{"compound": "c-Si", "system": "point defect Cd_Si, charge 0, spin 1, about C3v symmetry, nucleus: Si with 4 Si at 2.35 to 2.36 Å, 3.71 Å from the atom with the most spin, mean of 3 alike", "method": "DD-PBE0 on HSE06 geometries", "remark": "the ground state is unsure; the isotropic part lacks core polarization", "Fermi-contact hyperfine coupling a for silicon-29 [MHz]": -5.06, "A_dip(²⁹Si) (A∥ = A_iso + 2A_dip) [MHz]": -1.70}